Within r2SCAN, the (001) surface plane of tetragonal Co$_2$YbGe$_2$ in I4/mmm (another cut, no spin) is found to have a work function φ of 2.3 eV.
TaPt5Si in P4/nmm was studied in r2SCAN, where its computed band gap E$_g$ equals 0.0 eV.
triclinic CsS$_3$ in P$\bar{1}$ was studied in HSE06, where its computed minimum direct band gap equals 2.71 eV.
GaP with 20% GaAs, doped with 10^19.2 cm⁻³ Hg, grown at 900 °C with anion share 0 and 10^−1.5 bar of hydrogen, annealed at 375 °C was studied in VASP (PBEsol with hybrid band edges) (remark: in holes, at the solubility limit), where its log10 of the maximum achievable doping in cm⁻³ equals 16.48.
Within HSE06+D3, triclinic Hg$_4$Se$_3$S$_5$O$_{28}$ in P1 is found to have a computed minimum direct band gap of 4.02 eV, a calculated density of 4.87 g/cm3 and an energy relative to competing phases of 69 meV atom⁻¹.
Within r2SCAN+rVV10, monoclinic hafnium trisulfide in P2$_1$/m is found to have a volume per atom of 20 Å^3/atom.
Within r2SCAN, monoclinic rubidium dimolybdate in C2/c is found to have a calculated density of 3.68 g/cm3, an energy relative to competing phases of 20 meV atom⁻¹ and a cohesion energy of 5.19 eV per atom.
Experiment gives Au5Sn (R32) a formation enthalpy of -34.8 kJ/mol (ζ′, hcp). Au5Sn in R32 was studied in PBE, where its E$_{form}$ equals 0.0 eV per atom.